wurtzite CdS in P6$_3$mc, Bi dopant on a S site
functional: r2SCAN+rVV10
d$_{NN}$(Bi–S) at q = +3: 2.78 Å
off-centre displacement of the Bi atom at charge +3: 2.22 Å
d$_{NN}$(Bi–Cd) at q = +1: 2.84 Å
off-centre displacement of the Bi atom at charge +1: 0.06 Å